First-principles data

rhombohedral Ga2O3(10-11)/orthorhombic Bi2TeO6(110) heterostructure / r²SCAN+rVV10 with HSE06 band edges / valence band offset of the film with respect to the substrate: -0.901 eV / conduction band offset of the film with respect to the substrate: 0.767 eV
tetragonal BaMoO4(112)/cubic Cu3VS4(100) heterostructure / r²SCAN+rVV10 with HSE06 band edges / valence band offset of the film with respect to the substrate: -3.11 eV / conduction band offset of the film with respect to the substrate: 0.417 eV
cubic GeTe(110)/tetragonal CuGaSe2(101) / r²SCAN+rVV10 / W_sep: 0.538 J/m^2 / minimum atom–atom distance between film and substrate: 2.37 Å / interface dipole (ID): 0.0145 eV
Pmmn Cu3Sn(100) on R-3c TeO3(0001), fit 2 / r²SCAN+rVV10 with HSE06 band edges (remark: this method failed a lab check: a barrier's change between two metals on one substrate) / Ec − EF at the interface: -0.215 eV / EF − Ev at the interface: 3.36 eV